HSE predicts that a Ga substitutional on Si next to a S substitutional on C in 4H-SiC (4H polytype, charge 0, spin 1/2, on the hexagonal site of C and the hexagonal site of Si, about C1 symmetry, nucleus: Si with 3 C at 1.84 Å and 1 S at 2.17 Å, 3.62 Å from the atom with the most spin) (remark: may not be the lowest state of this charge; the cell is far too small for this state; sensitive to the k-mesh) has a Voronoi atomic spin population ρ of 0.074 electrons, a local s-channel spin population (PAW-sphere projection) of 0.002 electrons, a site-projected net spin of p character (PAW sphere) of 0.023 electrons and a Nd↑ − Nd↓ in the atom's PAW sphere of 0.006 electrons.
HSE predicts that Sc on Hf's site next to Sn on Hf's site in monoclinic HfO2 (P21/c) (charge 0, spin 1/2, about C1 symmetry, nucleus: Hf with 7 O at 2.04 to 2.23 Å, 2.23 Å from the atom with the most spin) has a Voronoi atomic spin population ρ of -0.012 electrons, a site-projected net spin of p character (PAW sphere) of -0.001 electrons and a Nd↑ − Nd↓ in the atom's PAW sphere of -0.012 electrons.
HSE predicts that La on Hf's site next to Mg on Hf's site in HfZrO4 (Pc) (polar orthorhombic phase, Hf and Zr in alternate (001) planes, charge 0, spin 1/2, about C1 symmetry, nucleus: Hf with 8 O at 2.04 to 2.58 Å, 2.58 Å from the atom with the most spin) (remark: a lower, rearranged state exists) has a Voronoi atomic spin population ρ of -0.010 electrons, a site-projected net spin of p character (PAW sphere) of -0.001 electrons and a Nd↑ − Nd↓ in the atom's PAW sphere of -0.008 electrons.
DD-PBE0 on HSE06 geometries predicts that La on Al's site next to Zr on Al's site in α-Al2O3 (R-3c) (charge +2, spin 1/2, about C1 symmetry, nucleus: La with 11 O at 2.13 to 3.07 Å, part of the defect, 4.13 Å from the atom with the most spin) has a Voronoi atomic spin population ρ of 0.027 electrons.
HSE gives substitutional Au next to Mn at an interstitial site in Si (charge 0, spin 2, about Cs symmetry, nucleus: Mn with 9 Si at 2.50 to 2.77 Å and 1 Au at 2.54 Å, part of the defect and with the most spin) (remark: sensitive to the k-mesh) a Voronoi atomic spin population ρ of 4.133 electrons, a local s-channel spin population (PAW-sphere projection) of 0.040 electrons, a site-projected net spin of p character (PAW sphere) of 0.032 electrons and a Nd↑ − Nd↓ in the atom's PAW sphere of 3.942 electrons.
r²SCAN on HSE06 geometries gives a Se substitutional on N in beta-Si3N4 (P63/m, no. 176) (charge -2, spin 1/2, on the N site with 3 Si at a mean 1.74 Å, about C1 symmetry, nucleus: Si with 4 N at 1.69 to 1.75 Å, 5.53 Å from the atom with the most spin) (remark: this charge is never the stable one) a Voronoi atomic spin population ρ of 0.005 electrons.
r²SCAN on HSE06 geometries predicts that substitutional Si next to a C interstitial in diamond (C) (charge +1, spin 1/2, about Cs symmetry, nucleus: C with 4 C at 1.48 to 1.58 Å, 2.18 Å from the atom with the most spin, mean of 2 alike) has a Voronoi atomic spin population ρ of 0.020 electrons.
r²SCAN on HSE06 geometries gives Mo on Ge's site in diamond-cubic Ge (Fd-3m) (at the measured lattice, charge 0, spin 1, about Td symmetry, nucleus: Mo with 4 Ge at 2.48 to 2.49 Å, part of the defect and with the most spin) a Voronoi atomic spin population ρ of 1.860 electrons.